At the r2SCAN+rVV10 level, the band of the Ru-C stretch of CH bonded to two C and Ru (2 modes per cell) at the reacting site after the step O-H* + Ru(EtCp)(dmpd) → O-Ru(EtCp)* + Hdmpd (dmpd = 2,4-dimethylpentadienyl) on hydroxylated monoclinic HfO2(-111) with terminal and bridging OH densities of 2.3 and 2.3 nm⁻² respectively (simulation cell of 1.3 nm²) (remark: such values missed their lab check in r2SCAN+rVV10; the product may have lower forms) shows a harmonic wavenumber of the band's lowest mode of 420 cm-1 and a harmonic wavenumber of the band's highest mode of 441 cm-1.
At the r2SCAN+rVV10 level, the band of the Hf-Cl stretch of Cl bonded to Hf (2 modes per cell) at the reacting site after the step O-HfCl3* + MeNH2 → O-HfCl2(NHMe)* + HCl (earlier: HfCl4 binds at O-H and loses Cl as HCl) on (101) surface of α-cristobalite SiO2 with 4.9 Q³ silanols/nm² (simulation cell of 1.6 nm²) (remark: such values missed their lab check in r2SCAN+rVV10; the product may have lower forms; less sure, as it couples to atoms that were held) shows a harmonic wavenumber of the band's lowest mode of 333 cm-1, a harmonic wavenumber of the band's highest mode of 367 cm-1, a harmonic wavenumber (as seen by a field normal to the surface) of 364 cm-1 and a harmonic wavenumber (as seen by a field parallel to the surface) of 358 cm-1.
At the r2SCAN+rVV10 level, the band of the rock of CH3 bonded to C (mixed with the C-C stretch of CH3 bonded to C; 2 modes per cell) at the reacting site after the step O-H* + Ru(EtCp)2 → O-Ru(EtCp)* + EtCpH on hydroxylated α-Al2O3(0001), with 15.3 bridging OH per nm² (1.4 nm² cell) (remark: such values missed their lab check in r2SCAN+rVV10; the product may have lower forms) shows a harmonic wavenumber of the band's lowest mode of 1065 cm-1 and a harmonic wavenumber of the band's highest mode of 1089 cm-1.
According to r2SCAN+rVV10, the band of the antisymmetric Ru-O stretch of O bonded to Hf and three Ru (2 modes per cell) at the reacting site after the step Hf(NMe2)4 → Hf(NMe2)3* + NMe2* on Ru(0001) with 0.25 ML of O in hcp hollows, (2×2) (simulation cell of 1.0 nm²) (remark: such values missed their lab check in r2SCAN+rVV10; the product may have lower forms) has a harmonic wavenumber of the band's lowest mode of 353 cm-1 and a harmonic wavenumber of the band's highest mode of 363 cm-1.
According to r2SCAN+rVV10, the band of the antisymmetric C-H stretch of CH3 bonded to N (2 modes per cell) at the reacting site before the step NMe2* + H* → HNMe2 (earlier: HNMe2 dissociates at a bond to H) on clean Mo(110) surface (simulation cell of 1.1 nm²) (remark: such values missed their lab check in r2SCAN+rVV10) has a harmonic wavenumber of the band's lowest mode of 3024 cm-1 and a harmonic wavenumber of the band's highest mode of 3029 cm-1.
According to r2SCAN+rVV10, the band of the antisymmetric C-H stretch of CH3 bonded to N (the 3rd highest in wavenumber of 3 such; 3 modes per cell) at the reacting site after the step N-H* + Hf(NMe2)4 → N-Hf(NMe2)3* + HNMe2 on amorphous Si3N4 with 4.3 NH2 and 4.3 NH per nm² (1.2 nm² cell) (remark: such values missed their lab check in r2SCAN+rVV10; one small patch, and a learned potential made the glass; the product may have lower forms) has a harmonic wavenumber of the band's lowest mode of 2935 cm-1, a harmonic wavenumber of the band's highest mode of 2963 cm-1, a harmonic wavenumber (as seen by a field normal to the surface) of 2961 cm-1 and a harmonic wavenumber (as seen by a field parallel to the surface) of 2940 cm-1.